LiRu<sub>3</sub>C in Pm-3m, fixed LiFe<sub>3</sub>C cell by DFT-PBEsol -> bulk elastic modulus 496 GPa
C<sub>6</sub>H<sub>14</sub>N<sub>2</sub>Te<sub>10</sub> in P-1 by r2SCAN+D3(BJ) -> bulk elastic modulus 13 GPa
Al2NbW5 in Cmmm by PET-MAD-S 1.6 (machine-learned potential) -> bulk elastic modulus 217 GPa
Mn<sub>2</sub>CrGaO<sub>6</sub> in R3 by PET-OMat-S (machine-learned potential) -> bulk elastic modulus 169 GPa
CsMg<sub>2</sub>Ca<sub>2</sub>As<sub>3</sub> in Pmmm by PET-MAD-S 1.6 (machine-learned potential) -> bulk elastic modulus 24 GPa
AgPd<sub>4</sub>Sn in F-43m by DFT-PBEsol -> bulk elastic modulus 146 GPa
Ti6IrBi in Pm-3 by DFT-PBEsol -> bulk elastic modulus 146 GPa
Cr<sub>2</sub>TaMoC<sub>4</sub> in P2/m by DFT (r2SCAN) -> bulk elastic modulus 275 GPa
Sr<sub>2</sub>CoO<sub>2</sub>ClI in I4mm by PET-OMat-S (machine-learned potential) -> bulk elastic modulus 35 GPa
IrGe in Pnma by DFT-PBEsol -> bulk elastic modulus 192 GPa
CeIrAl<sub>4</sub>Ga<sub>2</sub> in P4/mmm by DFT-PBEsol -> bulk elastic modulus 105 GPa
Nb<sub>7</sub>Ge in Pm-3 by PET-OMat-S (machine-learned potential) -> bulk elastic modulus 163 GPa